Simulation summary

Pt2Cu5Ag intermetallic in I4/mmm by PET-OMAD-S (machine-learned potential) (remark: doubtful: the cell and its end members may not have kept one structure) => mixing energy relative to PtCu3 and PtAg3 in the Pm-3m structure 42.35 meV atom⁻¹